* SrZnC2N4 in P21/m: HSE06 hybrid DFT lattice constant a 3.617 Å, lattice constant b 6.466 Å, lattice constant c 10.11 Å
* As3 Ga5 P1 Sb1 (0 1 0) surface in Cm, No. 8, 4.0 Å thick film: HISS+SOC computed band gap 2.37 eV
* InGa6P3As4 in P1, neutral Ga vacancy (site 6 of 6), 28-atom cell, from the pure elements: PBEsol+D3(BJ) (remark: doubtful: it includes the strain energy of another functional's geometry) formation energy 3.83 eV
* Al1 Na1 P2 S6 in Fdd2, No. 43, neutral interstitial Li (Li_i), 40 atoms per supercell: HSE06 hybrid DFT computed widest gap near the Fermi level 3.450 eV, computed gap between filled and empty levels 0.000 eV
* V2WMo2 in R-3m: PBEsol+DMFT largest lasting moment of a d shell in the paramagnet 0.111 μB, largest instantaneous moment of a d shell 1.820 μB, mass enhancement of the quasiparticles 1.156
* CoAl3 in P42/mnm, (100) surface, 6.2 Å film: HSE06 hybrid DFT density of states within about 0.2 eV of the Fermi level 0.357 states/eV per atom
* C1 Cr2 N4 Ti3 in R3m, No. 160, Sn replacing Ti (SnTi) (site 3 of 3), sublattice concentration 1/12: HSE06 hybrid DFT net spin moment of the cell 21.11 μB, largest spin moment on one atom 2.580 μB
* Cu1 Mg1 Pt1 Sc1 in F-43m, No. 216: TASK density of states within about 0.4 eV of the Fermi level 0.503 states/eV per atom
* Cu2 Ge3 Sr3 (1 1 0) surface in Cmcm, No. 63, 7.9 Å thick film: r2SCAN+rVV10 work function 3.12 eV
* Ni4 Sn2 Y1 Zn1 (11-20) surface in R-3m, No. 166, 4.2 Å thick film: r2SCAN+rVV10 density of states within about 0.2 eV of the Fermi level 0.866 states/eV per atom
* ZrTiSe4 in P2/m, Ce substituting for Zr, 1 in 4: PET-OMat-S (machine-learned potential) (remark: doubtful: it includes the strain energy of another functional's geometry) substitution energy -0.18 eV
* orthorhombic EuCrO3 (0 0 1) surface, 8.0 Å thick film: HSE06 hybrid DFT (remark: not the ground state; doubtful: a label or description may not fit the structure that was computed) electron affinity 4.72 eV
* Hf2 N2 Ti1 in C2/m, No. 12: r2SCAN meta-GGA volume 13.0 Å³/atom
* Rh2Pd3, (0001) film, about 11 Å thick ({111} on the underlying cubic axes), with Co for the outermost Rh: MS1 (remark: doubtful: the cell isn't fully relaxed) density of states within about 0.2 eV of the Fermi level 1.185 states/eV per atom, spin polarisation near the Fermi level -69.99 %, largest spin moment on one atom 2.185 μB
* Cd1 Hg4 Te5 in I-4, No. 82, neutral Cd on the Te site (CdTe) (next to 4 Hg), 30-atom host supercell, chemical potentials taken from the elemental phases: r2SCAN meta-GGA (remark: doubtful) formation energy 2.06 eV
* Y3IrO in Cmcm: SevenNet-l3i5 (machine-learned potential) formation energy -1.49 eV/atom